First-principles data

Within r²SCAN+rVV10, MoSe3TeTi in P3m1 is found to have a length of lattice vector a of 3.456 Å, a lattice constant c of 13.10 Å, a mass density of 6.230 g/cm^3 and an average distance from each atom to its closest neighbor of 2.581 Å. Within r²SCAN+D3(BJ), RuSe2 in C2/m (+2.4% shear strain between [001] and [010]) is found to have a lowest Γ-point phonon frequency excluding acoustic modes (imaginary reported as negative) of 105.2 cm^-1. Within HSE06, SnPbMg2SeTe3 in Pm is found to have an average distance from the Mg site to its 4 nearest neighbors of 2.738 Å. AlInN4Y2 in I-4 was studied in MACE-MPA-0+D3(BJ) (machine-learned potential), where its bulk modulus B equals 125 GPa. Within r²SCAN+D4, As2OSSe in P1 is found to have a calculated E_gap of 0.97 eV. B4TiY in Pmma (superlattice period 2 + 2) was studied in PET-OMat-S (machine-learned potential), where its G_VRH equals 173.3 GPa, its Hill Young's modulus EH equals 395.4 GPa, its Poisson's ratio νH in the Hill approximation equals 0.141, its polycrystalline longitudinal elastic wave velocity vl equals 9.270 km/s, its isotropic aggregate VS equals 5.994 km/s and its Debye temperature from elastic constants equals 899.2 K. Within HSE06, BaBi2O4S2 in C2 is found to have a mass density of 6.196 g/cm^3, an average distance from each atom to its closest neighbor of 2.273 Å, a length of lattice vector a of 5.889 Å, a unit cell dimension b of 10.24 Å, a lattice constant c of 6.104 Å and a conventional-cell β of 95.85 degrees. Within r2SCAN, Ca3Y2LuRh6 in Cmmm is found to have a mass density of 7.698 g/cm^3, an average distance from each atom to its closest neighbor of 2.896 Å, a length of lattice vector a of 4.797 Å, a unit cell dimension b of 14.40 Å, a lattice constant c of 6.810 Å and a mean interatomic distance between yttrium and its 8 nearest neighbouring atoms of 2.882 Å. Within PET-MAD-S 1.6 (machine-learned potential), Al3TaTi2 in Cmmm is found to have a bulk modulus B of 121 GPa. YAgS2 in P-421m was studied in LDA, where its electron band mass equals 0.49 mₑ. Within AFQMC, InBiTe2 in R3m is found to have a cohesive energy (E_coh) of 2.744 eV/atom. Within G0W0+BSE, MgO (uniaxial strain ∥ [001]: +2%) is found to have a RI at 589 nm (incl. excitons) of 1.754. As measured, unstrained MgO (periclase, Fm-3m) has a refractive index of 1.74 (visible light). Within r2SCAN, MoNi2 in P6/mmm is found to have a heat of formation of -0.02 eV/atom. Within HSE06, Ca4YScSe6 in C2/m is found to have an average DOS within approximately ±0.4 eV of the Fermi level of 0.306 states/eV per atom, a highest zone-center phonon frequency of the computed cell of 229.4 cm^-1 and a mixing enthalpy with respect to Immm Ca2ScSe3 and Immm Ca2YSe3 of 1.048 meV/atom. SrCaCl2Br2 in P-1 was studied in PBEsol, where its static εr equals 6.7. Within HISS, L12 MnNi3 (uniaxial strain ∥ [001]: +1%) (remark: doubtful: the run may have ended in a false, metastable or unconverged electronic or spin state) is found to have a magnetization M of 1.48 μ_B/atom. Experimentally, unstrained MnNi3 (Cu3Au type (L1_2), Pm-3m) has a saturation moment per atom of 1.02 μB.